bare (111)-oriented copper surface, surface Cu atom (bonded to 9 Cu, and to I of the adsorbate; level with the adsorbate-free surface's top heavy atom; one of 10 alike) beside reacted SnI4 (split into I2Sn (on Cu) and 2 × I (on Cu)), θ = 1.14 nm⁻² by PBEsol ΔSCF on r2SCAN+rVV10 geometries (remark: its lab check passed, but had no case like this; other products may be lower) => Cu 2p3/2 binding energy (referenced to the Fermi level, calibrated to one measured line) 932.72 eV, ΔEB(Cu 2p3/2) relative to the substrate line -0.09 eV